Simulation summary

Task: estimate the PBEsol result for W$_{3}$MnCo$_{4}$P$_{4}$ (tungsten manganese cobalt phosphide) (No. 6) (-1.6% biaxial strain parallel to (010)) (remark: doubtful).
Answer: mean in-plane stress (negative in compression) -5.290 GPa

Q: What does PBE give for the Mo-Ag compound MoAg (No. 65) (-2% biaxial strain parallel to (100)) (remark: doubtful)?
A: The mean in-plane stress (negative in compression) is -0.488 GPa.